1. Si-I, substitutional manganese dopant, minimum-energy configuration at every charge state: hybrid DFT (HSE06) (remark: a charge isn't stable at this strain) charge transition level ε(-1/-2) relative to the VBM at -2% biaxial strain in the (001) plane, most favorable defect orientation 1.009 eV, charge transition level ε(-1/-2) relative to the VBM at +2% biaxial strain in the (001) plane, most favorable defect orientation 0.957 eV
2. zinc-blende SiGe (F-43m), Ag on Si's site, an ordered alloy, in its lowest form at each charge: hybrid DFT (HSE06) (remark: the spin is unsure; a charge isn't stable at this strain; not checked against measurements) charge transition level ε(+1/0) relative to the VBM at -2% biaxial strain in the (001) plane, most favorable defect orientation -0.053 eV, charge transition level ε(+1/0) relative to the VBM at +2% biaxial strain in the (001) plane, most favorable defect orientation -0.003 eV